First-principles data

[r2SCAN] HfGe2Si3N8 [C2/m, monoclinic], In substitutional on Si (In(Si)) (6-fold site), substitution level 1/6: ΔE_sub = 4.34 eV
[rev-vdW-DF2] Mg2SeCl2 [P-3m1, trigonal]: volume per atom = 21.8 A^3/atom
[r2SCAN] TaSn2PtSe8 [P3m1], P substituting for Se (site 5 of 8), 1 in 32 (remark: doubtful: it includes the strain energy of another functional's geometry): ΔE_sub = 0.90 eV
[r2SCAN] Al3N2As [P3m1], neutral As vacancy (site 2 of 2), 48-atom cell: electronic density of states near the Fermi level (within about 0.4 eV) = 0.093 states/eV per atom
[r2SCAN] Cu2SiS2Se [Imm2, orthorhombic]: formation energy per atom = -0.50 eV atom⁻¹
[vdW-DF-cx] ordered Si0.5Ge0.4Sn0.1 [C2, monoclinic] (remark: doubtful: it includes the strain energy of another functional's geometry): formation energy per atom = 0.04 eV atom⁻¹
[PBEsol] AgZn2Ga [R3m], (11-20) surface, 8.7 Å film: calculated Eg = 0.00 eV
[PBEsol] ordered Sn0.125Ge0.8125Si0.0625 [Cm, monoclinic] (remark: doubtful: it relaxed to a cell whose proportions differ from the given one's by over 8%): electronic density of states near the Fermi level (within about 0.4 eV) = 0.068 states/eV per atom
[BLYP] CaPtP [P213, cubic] (remark: doubtful: the average over energy may be far from the value at the Fermi level itself, and can even change the other way): electronic density of states near the Fermi level (within about 0.4 eV) = 0.328 states/eV per atom
[HSE06] MoRu2Ni2 [I4mm, tetragonal], (1 1 0) slab, 5.5 Å thin film: work function = 4.69 eV
[vdW-DF2] Ba2OsH6 [Fm-3m, cubic], (1 1 1) slab, 9.2 Å thin film: ionization energy = 2.36 eV
[PBEsol] HfNbCSn [P63mc, hexagonal] (remark: without LO-TO splitting): ω_max(Γ) = 620 cm-1
[PBEsol] Sc6RuCo [I4/mmm, tetragonal], (1 0 0) slab, 6.7 Å thin film: electronic density of states near the Fermi level (within about 0.2 eV) = 1.339 states/eV per atom, spin polarization ratio near the Fermi energy = 4.33 %, largest on-site spin moment = 0.170 μ_B
[PBEsol] Au4Si, (110) film, ~8 Å thick, outermost Au replaced by Cd: work function = 3.82 eV
[PBEsol] YbAu4 [C2/m, monoclinic], Cd substitutional on Au (Cd(Au)), substitution level 1/24: ΔE_sub = -0.04 eV
[r2SCAN+rVV10] ordered GeS0.125Se0.375Te0.5 [Pm, monoclinic], neutral vacant Te site (Va(Te)) (site 1 of 4), 32 atoms per supercell: avg. 1NN radial relaxation around the defect (+ outward, − inward) = -0.274 Å, max. displacement of host atoms = 0.798 Å
[PET-MAD-S 1.6 (machine-learned potential)] Mo3P [C2], As substituting for P, 1 in 8: ΔE_sub = 1.30 eV
[HSEsol] Y8Si3PTe4 [R-3m], Gd substituting for Y (next to 3 Si and 3 Te), 1 in 16: net spin magnetisation per cell = 7.023 μ_B, largest on-site spin moment = 7.088 μ_B
[rVV10] Fe2CoGe [F-43m, cubic], Ga substitutional on Co (Ga(Co)), substitution level 1/8: electronic density of states near the Fermi level (within about 0.4 eV) = 0.635 states/eV per atom, spin polarization ratio near the Fermi energy = -7.86 %, net spin magnetisation per cell = 39.52 μ_B, largest on-site spin moment = 2.609 μ_B
[rVV10] Zr2TaSnSe8 [Pm, monoclinic], sheet, layer count 2: electronic density of states near the Fermi level (within about 0.2 eV) = 0.272 states/eV per atom
[r2SCAN] ordered Mg0.25Zn0.75Se0.5Te0.5 [P3m1, trigonal], Sb substitutional on Zn (Sb(Zn)) (next to 1 Se and 3 Te), substitution level 1/12: unit cell dimension a = 4.211 Å, lattice constant c = 14.11 Å, average bond length at the dopant site (4 nearest neighbors) = 2.945 Å, volume change per atom = 1.333 %
[PBEsol] Hf2TiIrO8, (010) film, film thickness ca. 10 Å, Miller indices {110} referred to the underlying tetragonal lattice: unit cell dimension a = 6.154 Å, b lattice parameter = 6.643 Å, mean nearest-neighbour distance = 1.943 Å, out-of-plane distance between the outermost atoms = 9.396 Å
[r2SCAN+D3(BJ)-ATM] TaRuPtPd [Pmmm], neutral O interstitial, 32-atom cell, from the pure elements: formation energy = 0.24 eV
[r2SCAN] Pt2AuSn4, (0001) film, about 9 Å thick (on the ordered crystal's own axes), with Ge for the outermost Sn: work function = 4.56 eV
[HSE06] Ir3RhSi4 [Pm, monoclinic]: electronic density of states near the Fermi level (within about 0.4 eV) = 0.272 states/eV per atom
[HSE06] Sc6Cd5Si [Cmmm, orthorhombic]: formation energy per atom = -0.38 eV atom⁻¹
[HSE06] ordered CaAuP0.5Sb0.5 [P3m1, trigonal], neutral vacant Ca site (Va(Ca)) (site 2 of 2), 24 atoms per supercell (remark: doubtful): electronic density of states near the Fermi level (within about 0.4 eV) = 0.203 states/eV per atom
[r2SCAN] Ta2Sn4Pt2PSe15 [Pm, monoclinic], pair in the middle configuration: electronic density of states near the Fermi level (within about 0.4 eV) = 0.262 states/eV per atom
[PET-OMat-S (machine-learned potential)] NiAs-type SnCu, vanadium substitutional on Sn, substitution level 1/16: ΔE_sub = 1.63 eV
[HSE06] Zr2B [C2/m, monoclinic]: Debye temperature (elastic) = 471.6 K
[r2SCAN] Sc6Sb3AsSe2 [C2/m, monoclinic]: unit cell dimension a = 6.935 Å, b lattice parameter = 12.00 Å, lattice constant c = 6.985 Å
[r2SCAN] V3Ni2 [I4/mmm, tetragonal], (1 0 1) slab, 9.9 Å thin film: calculated Eg = 0.00 eV